Relaxed structures from a DFT study of Ge on B's site at the As core of the 90° Shockley partial in BAs (F-43m)

They can include metastable forms and reference structures, such as a clean host or a free molecule. Learned potentials proposed many of the starting structures, and made any amorphous part.

The defect in the dipole's cell (As288B287Ge, charge -3), relaxed in r2SCAN:
576
Lattice="16.5858 -16.6472 0.0114 18.557 16.6472 -0.0169 0 0 13.5337" pbc="T T T"
As 17.343 -14.207 0.03
B 19.25 -13.498 0.028
As 13.307 -11.43 0.014
As 19.158 -11.429 0.018
B 15.253 -10.732 0.017
B 21.07 -10.71 0.011
As 9.287 -8.678 0.009
As 15.209 -8.651 0.014
As 21.033 -8.661 0.008
B 17.162 -7.965 0.013
As 17.174 -5.89 0.014
B 24.899 -5.309 0.004
B 7.256 -5.174 0.009
B 13.261 -5.172 0.009
B 19.131 -5.207 0.011
As 24.905 -3.29 0.008
As 30.625 -3.189 0.002
As 7.189 -3.081 0.004
As 13.336 -3.086 0.011
As 19.21 -3.134 0.014
B 21.172 -2.46 0.009
B 3.218 -2.433 0.029
B 15.347 -2.414 0.014
As 21.361 -0.384 0.01
As 32.367 -0.359 -0.004
As 15.562 -0.339 0.029
B 23.34 0.233 0.001
B 17.545 0.347 0.018
As 23.751 2.304 0.004
As 17.791 2.42 0.015
As 30.028 2.408 0.002
As 6.496 2.487 0.008
As 12.062 2.556 0.024
B 19.785 3.107 0.016
B 31.966 3.138 0.005
B 13.997 3.183 0.01
As 14.075 5.235 0.005
As 19.892 5.184 0.01
B 27.862 5.85 -0.005
B 16.019 5.909 0.006
B 21.88 5.861 0.01
As 21.908 7.949 0.006
As 16.049 7.971 0.004
B 23.878 8.644 0.003
B 12.187 8.654 -0.002
B 17.993 8.663 0.004
As 12.171 10.696 -0.001
As 17.973 10.734 0.003
As 23.859 10.743 0.001
B 14.094 11.4 -0.004
B 19.914 11.43 0.004
As 19.839 13.506 0.007
B 15.937 14.191 -0.002
As 3.008 -0.34 0.077
B 1.02 0.353 0.05
B 6.747 0.392 0.08
B 11.597 0.573 0.299
B 9.948 0.568 0.994
As 9.328 2.544 1.527
B 10.279 -5.125 1.649
As 10.3 -3.007 1.591
B 7.366 5.971 1.642
As 14.426 -14.21 1.718
B 16.348 -13.501 1.719
As 16.246 -11.429 1.711
As 22.045 -11.397 1.694
B 12.305 -10.73 1.708
B 18.177 -10.735 1.709
As 18.134 -8.666 1.705
As 12.261 -8.642 1.699
As 23.931 -8.646 1.676
B 8.294 -7.968 1.704
B 20.069 -7.974 1.702
B 25.876 -7.992 1.691
B 14.226 -7.95 1.708
As 25.865 -5.962 1.696
As 14.234 -5.863 1.708
As 20.077 -5.916 1.702
As 8.29 -5.842 1.695
B 27.793 -5.263 1.7
B 16.21 -5.188 1.708
B 22.014 -5.249 1.695
As 22.074 -3.195 1.7
As 27.76 -3.209 1.701
As 4.245 -3.108 1.721
As 16.288 -3.111 1.714
B 24 -2.559 1.7
B 29.678 -2.525 1.704
B 6.2 -2.368 1.732
B 12.38 -2.353 1.685
B 18.272 -2.429 1.709
As 24.209 -0.524 1.702
As 29.668 -0.457 1.705
As 18.458 -0.354 1.718
Ge 27.426 0.225 1.702
B 20.447 0.324 1.709
B 33.255 0.349 1.709
B 14.682 0.366 1.729
As 14.896 2.443 1.703
As 20.743 2.393 1.703
As 3.649 2.452 1.713
As 26.955 2.528 1.699
B 22.797 3.049 1.701
B 16.859 3.127 1.705
B 28.99 3.122 1.698
B 5.524 3.194 1.691
B 11.177 3.311 1.684
As 22.866 5.142 1.697
As 16.964 5.2 1.698
As 28.905 5.199 1.693
As 11.204 5.314 1.688
B 24.871 5.813 1.695
B 13.141 5.945 1.692
B 18.929 5.889 1.698
As 24.883 7.939 1.691
As 13.155 7.983 1.691
As 18.965 7.965 1.696
B 15.086 8.668 1.693
B 20.926 8.656 1.695
As 15.065 10.726 1.693
As 20.909 10.741 1.696
B 16.989 11.427 1.694
B 22.864 11.45 1.695
As 16.915 13.498 1.694
B 18.831 14.201 1.697
As 18.634 16.294 1.707
As 12.721 -0.281 1.769
B 3.979 0.373 1.778
As 6.042 -0.268 1.873
As 9.843 -0.237 3.029
B 8.352 3.279 3.25
B 9.401 -2.299 3.292
As 8.333 5.301 3.312
As 17.343 -14.206 3.414
B 19.25 -13.494 3.412
As 13.308 -11.432 3.403
As 19.157 -11.428 3.401
B 15.254 -10.734 3.404
B 21.074 -10.723 3.393
As 9.285 -8.679 3.397
As 15.21 -8.654 3.399
As 21.035 -8.668 3.391
B 17.163 -7.967 3.398
B 22.965 -7.983 3.377
B 11.257 -7.947 3.387
As 17.176 -5.892 3.398
As 22.96 -5.946 3.386
As 11.256 -5.831 3.371
B 24.899 -5.311 3.39
B 13.249 -5.156 3.401
B 19.132 -5.207 3.395
B 7.308 -5.115 3.397
As 24.905 -3.292 3.392
As 30.627 -3.188 3.406
As 13.302 -3.062 3.41
As 19.213 -3.134 3.398
As 7.296 -2.977 3.394
B 26.814 -2.602 3.425
B 21.174 -2.46 3.394
B 3.199 -2.436 3.405
B 15.328 -2.407 3.409
As 21.364 -0.384 3.402
As 32.37 -0.359 3.423
As 2.98 -0.343 3.423
As 15.533 -0.332 3.447
B 23.342 0.234 3.405
B 17.531 0.349 3.421
B 30.414 0.328 3.425
B 1.006 0.353 3.409
B 11.784 0.397 3.443
As 23.752 2.304 3.397
As 17.791 2.422 3.397
As 30.028 2.408 3.397
As 12.025 2.485 3.371
As 6.474 2.556 3.397
B 25.871 2.977 3.427
B 13.973 3.147 3.39
B 19.787 3.109 3.39
B 31.966 3.137 3.393
As 25.863 5.112 3.406
As 14.062 5.214 3.383
As 19.895 5.187 3.387
B 27.862 5.849 3.389
B 16.011 5.897 3.388
B 21.885 5.867 3.383
B 10.252 5.974 3.372
As 10.25 7.998 3.379
As 16.043 7.963 3.384
As 21.916 7.96 3.383
B 12.189 8.66 3.378
B 17.988 8.657 3.386
B 23.893 8.662 3.381
As 12.173 10.7 3.379
As 17.968 10.73 3.386
As 23.887 10.776 3.381
B 14.095 11.402 3.388
B 19.907 11.426 3.386
As 19.829 13.502 3.388
B 15.939 14.192 3.392
As 26.489 -0.592 3.645
B 6.93 0.561 3.698
B 8.572 0.559 4.406
As 9.192 2.524 4.928
As 10.287 -3.007 5.043
B 7.372 5.954 5.029
As 14.42 -14.216 5.11
B 16.345 -13.505 5.107
As 16.244 -11.432 5.098
As 22.041 -11.392 5.092
B 12.29 -10.748 5.091
B 18.177 -10.735 5.095
As 12.255 -8.655 5.081
As 18.134 -8.665 5.09
As 23.933 -8.655 5.063
B 8.29 -7.97 5.088
B 14.221 -7.959 5.088
B 20.071 -7.974 5.085
B 25.871 -7.989 5.08
As 25.862 -5.962 5.085
As 14.233 -5.873 5.086
As 20.079 -5.913 5.086
As 8.288 -5.849 5.086
B 27.799 -5.302 5.089
B 16.211 -5.194 5.088
B 22.018 -5.243 5.081
B 10.271 -5.126 5.067
As 27.776 -3.274 5.09
As 22.073 -3.189 5.089
As 4.225 -3.127 5.088
As 16.293 -3.118 5.091
B 24.008 -2.57 5.092
B 29.645 -2.497 5.087
B 6.158 -2.372 5.084
B 18.275 -2.43 5.089
B 12.33 -2.347 5.123
As 24.223 -0.54 5.12
As 18.468 -0.354 5.096
As 29.479 -0.407 5.093
B 20.438 0.33 5.084
B 33.279 0.347 5.113
B 3.854 0.368 5.128
As 27.007 2.319 5.106
As 14.88 2.442 5.092
As 20.731 2.4 5.079
As 3.644 2.457 5.094
B 16.854 3.123 5.086
B 22.767 3.068 5.068
B 28.974 3.083 5.095
B 5.526 3.212 5.094
B 11.129 3.181 5.059
As 11.177 5.241 5.059
As 16.962 5.198 5.081
As 22.855 5.156 5.074
As 28.889 5.169 5.081
B 24.854 5.842 5.078
B 13.12 5.91 5.071
B 18.929 5.885 5.079
As 13.143 7.963 5.069
As 18.963 7.962 5.077
As 24.875 7.952 5.075
B 20.924 8.65 5.076
B 15.081 8.652 5.075
As 15.064 10.711 5.076
As 20.904 10.733 5.075
B 16.99 11.422 5.078
B 22.856 11.437 5.073
As 16.92 13.494 5.083
B 18.839 14.199 5.084
As 18.663 16.295 5.1
As 5.804 -0.289 5.176
As 12.487 -0.257 5.245
B 27.53 0.274 5.156
B 14.562 0.373 5.15
As 8.677 -0.267 6.408
B 9.132 -2.329 6.667
As 26.729 -0.598 6.749
B 25.821 2.988 6.75
B 8.349 3.258 6.661
As 8.325 5.284 6.715
B 10.251 5.95 6.748
As 17.346 -14.208 6.801
B 19.252 -13.498 6.797
As 13.292 -11.449 6.787
As 19.159 -11.427 6.787
B 15.243 -10.74 6.789
B 21.072 -10.708 6.78
As 9.281 -8.689 6.781
As 15.203 -8.659 6.783
As 21.037 -8.658 6.776
B 11.254 -7.967 6.769
B 17.159 -7.968 6.782
B 22.968 -7.976 6.759
As 11.267 -5.859 6.752
As 17.172 -5.892 6.783
As 22.969 -5.935 6.768
B 24.907 -5.297 6.782
B 7.255 -5.173 6.776
B 13.257 -5.176 6.777
B 19.131 -5.205 6.78
As 24.93 -3.268 6.781
As 30.622 -3.191 6.777
As 7.189 -3.081 6.771
As 13.333 -3.088 6.779
As 19.207 -3.132 6.784
B 26.85 -2.611 6.781
B 21.169 -2.451 6.778
B 3.218 -2.434 6.796
B 15.343 -2.416 6.781
As 21.339 -0.373 6.776
As 32.328 -0.37 6.787
As 3.009 -0.341 6.846
As 15.559 -0.339 6.795
B 17.54 0.347 6.782
B 23.307 0.279 6.766
B 30.358 0.281 6.807
B 1.022 0.352 6.823
B 6.747 0.392 6.847
As 23.716 2.339 6.753
As 17.789 2.421 6.778
As 30.002 2.357 6.79
As 6.497 2.486 6.775
As 12.062 2.556 6.79
B 19.784 3.108 6.774
B 31.943 3.119 6.785
B 13.998 3.183 6.775
As 25.847 5.109 6.756
As 14.075 5.234 6.769
As 19.891 5.185 6.772
B 27.842 5.832 6.767
B 16.019 5.909 6.771
B 21.878 5.861 6.77
As 21.907 7.949 6.769
As 10.25 7.98 6.753
As 16.049 7.971 6.769
B 12.191 8.642 6.763
B 23.876 8.645 6.768
B 17.993 8.661 6.769
As 12.178 10.678 6.765
As 17.973 10.733 6.77
As 23.858 10.743 6.767
B 14.094 11.398 6.761
B 19.914 11.428 6.77
As 19.839 13.505 6.775
B 15.933 14.188 6.768
B 11.598 0.572 7.065
B 9.948 0.567 7.761
As 9.329 2.542 8.293
As 23.931 -8.651 8.443
B 10.276 -5.126 8.416
As 10.299 -3.008 8.358
B 7.365 5.967 8.409
As 14.421 -14.22 8.485
B 16.344 -13.504 8.486
As 16.244 -11.432 8.478
As 22.045 -11.399 8.461
B 12.259 -10.789 8.474
B 18.177 -10.733 8.476
As 12.236 -8.677 8.466
As 18.137 -8.661 8.472
B 8.29 -7.97 8.471
B 14.209 -7.971 8.475
B 20.076 -7.965 8.468
B 25.873 -8.003 8.458
As 25.868 -5.976 8.463
As 14.223 -5.877 8.475
As 20.087 -5.901 8.469
As 8.288 -5.844 8.462
B 27.798 -5.31 8.467
B 16.203 -5.196 8.475
B 22.033 -5.223 8.462
As 27.797 -3.281 8.468
As 22.097 -3.155 8.467
As 4.245 -3.109 8.488
As 16.281 -3.115 8.48
B 24.048 -2.499 8.467
B 29.685 -2.518 8.471
B 6.2 -2.368 8.499
B 12.378 -2.353 8.452
B 18.265 -2.43 8.476
As 29.391 -0.479 8.473
As 18.443 -0.353 8.485
As 24.166 -0.407 8.469
As 12.72 -0.282 8.536
B 20.425 0.331 8.476
B 26.162 0.264 8.468
B 33.245 0.34 8.476
B 3.982 0.372 8.545
B 14.681 0.367 8.496
As 26.74 2.282 8.466
As 14.896 2.444 8.47
As 20.73 2.4 8.47
As 3.651 2.451 8.48
B 28.88 2.956 8.465
B 16.86 3.127 8.472
B 22.773 3.065 8.468
B 5.525 3.193 8.458
B 11.178 3.308 8.451
As 28.833 5.099 8.46
As 16.964 5.2 8.465
As 22.856 5.153 8.464
As 11.206 5.311 8.455
B 24.861 5.821 8.462
B 13.143 5.941 8.459
B 18.929 5.887 8.465
As 24.877 7.942 8.458
As 13.157 7.977 8.457
As 18.964 7.964 8.463
B 15.087 8.667 8.46
B 20.926 8.654 8.462
As 15.065 10.724 8.459
As 20.909 10.739 8.463
B 16.99 11.425 8.461
B 22.864 11.45 8.462
As 16.913 13.493 8.461
B 18.829 14.198 8.464
As 18.627 16.291 8.474
As 6.043 -0.268 8.64
As 9.843 -0.237 9.796
B 8.353 3.278 10.016
B 22.968 -7.978 10.141
As 11.253 -5.837 10.135
B 24.908 -5.299 10.146
B 9.4 -2.299 10.059
B 30.361 0.28 10.138
As 30.002 2.357 10.143
As 12.025 2.484 10.139
B 31.943 3.118 10.147
As 8.334 5.299 10.078
B 10.253 5.97 10.139
As 10.252 7.992 10.145
B 12.193 8.648 10.148
B 23.892 8.664 10.149
As 12.179 10.682 10.148
As 23.886 10.777 10.149
As 17.345 -14.207 10.177
B 19.252 -13.493 10.177
As 13.293 -11.452 10.164
As 19.159 -11.427 10.167
B 15.243 -10.742 10.166
B 21.076 -10.721 10.159
As 9.28 -8.69 10.159
As 15.205 -8.662 10.163
As 21.039 -8.664 10.157
B 11.249 -7.956 10.151
B 17.16 -7.969 10.163
As 17.174 -5.894 10.162
As 22.969 -5.937 10.15
B 13.245 -5.16 10.166
B 19.132 -5.205 10.16
B 7.307 -5.114 10.163
As 24.929 -3.269 10.152
As 30.624 -3.189 10.165
As 13.3 -3.064 10.177
As 19.211 -3.132 10.162
As 7.296 -2.977 10.161
B 26.85 -2.612 10.155
B 21.171 -2.451 10.159
B 3.199 -2.437 10.171
B 15.325 -2.408 10.176
As 26.734 -0.599 10.185
As 21.342 -0.374 10.169
As 32.332 -0.369 10.165
As 2.981 -0.344 10.188
As 15.53 -0.332 10.215
B 17.526 0.35 10.191
B 23.309 0.279 10.173
B 1.008 0.352 10.17
B 11.784 0.397 10.211
As 23.717 2.338 10.182
As 17.789 2.423 10.167
As 6.475 2.555 10.164
B 25.821 2.988 10.181
B 13.974 3.146 10.159
B 19.786 3.11 10.165
As 25.847 5.109 10.168
As 14.063 5.214 10.152
As 19.894 5.188 10.158
B 27.843 5.831 10.151
B 16.012 5.897 10.156
B 21.883 5.867 10.157
As 16.044 7.963 10.152
As 21.915 7.96 10.154
B 17.989 8.656 10.154
As 17.968 10.729 10.152
B 14.096 11.401 10.157
B 19.907 11.424 10.153
As 19.829 13.5 10.153
B 15.936 14.189 10.155
B 6.931 0.561 10.465
B 8.572 0.558 11.173
As 9.192 2.524 11.695
As 12.255 -8.655 11.844
As 23.933 -8.655 11.827
B 20.071 -7.974 11.849
B 25.871 -7.989 11.841
As 25.862 -5.962 11.844
B 27.799 -5.302 11.845
B 22.018 -5.243 11.842
B 10.271 -5.126 11.832
As 27.776 -3.274 11.847
As 22.073 -3.189 11.846
As 10.287 -3.007 11.809
B 24.008 -2.57 11.842
As 24.223 -0.54 11.819
As 29.479 -0.407 11.85
B 27.53 0.274 11.78
B 33.28 0.347 11.846
As 27.007 2.319 11.826
B 28.974 3.083 11.835
B 11.129 3.181 11.826
As 11.177 5.241 11.827
As 16.962 5.198 11.85
As 28.889 5.169 11.838
B 24.854 5.842 11.844
B 13.12 5.91 11.842
B 18.929 5.885 11.85
B 7.372 5.954 11.794
As 13.143 7.963 11.841
As 18.963 7.961 11.846
As 24.875 7.952 11.843
B 20.924 8.65 11.846
B 15.081 8.652 11.845
As 15.064 10.711 11.843
As 20.904 10.733 11.844
B 16.99 11.422 11.845
B 22.856 11.437 11.841
As 16.92 13.494 11.844
B 18.839 14.199 11.848
As 14.42 -14.216 11.861
B 16.345 -13.505 11.866
As 16.244 -11.432 11.86
As 22.041 -11.392 11.858
B 12.29 -10.748 11.852
B 18.177 -10.735 11.858
As 18.134 -8.665 11.855
B 8.29 -7.97 11.851
B 14.221 -7.959 11.852
As 14.233 -5.873 11.851
As 20.079 -5.913 11.85
As 8.288 -5.849 11.85
B 16.211 -5.194 11.854
As 4.225 -3.127 11.855
As 16.293 -3.118 11.856
B 29.645 -2.497 11.854
B 6.158 -2.372 11.851
B 18.275 -2.43 11.855
B 12.33 -2.347 11.89
As 18.468 -0.354 11.865
As 5.804 -0.289 11.942
B 20.438 0.33 11.861
B 3.854 0.368 11.894
B 14.562 0.373 11.919
As 14.88 2.442 11.861
As 20.731 2.4 11.86
As 3.644 2.457 11.859
B 16.854 3.123 11.856
B 22.767 3.068 11.866
B 5.526 3.212 11.86
As 22.855 5.156 11.854
As 18.663 16.295 11.855
As 12.487 -0.257 12.012
As 8.677 -0.267 13.175
As 26.488 -0.591 13.292
B 9.132 -2.33 13.433
B 8.349 3.259 13.428
B 11.262 -7.958 13.533
B 22.964 -7.981 13.522
As 11.27 -5.853 13.517
As 22.96 -5.944 13.533
B 26.814 -2.601 13.51
B 30.413 0.328 13.52
B 25.871 2.977 13.503
As 25.863 5.113 13.517
As 8.324 5.287 13.482
B 10.25 5.954 13.515
As 10.249 7.987 13.519
